mBJ run on Cr2AgScO8 (#119), at 2.5 GPa finished: theoretical band gap E_g = 0.94 eV
vdW-DF3-opt1 run on Sn2PbSi5 (P-42m), -2.25% uniaxial strain along [001] finished: electronic density of states near the Fermi level (within about 0.2 eV) = 0.029 states/eV per atom, E_strained − E_unstrained = 2.883 meV atom⁻¹, uniaxial stress (tension positive) = -1.511 GPa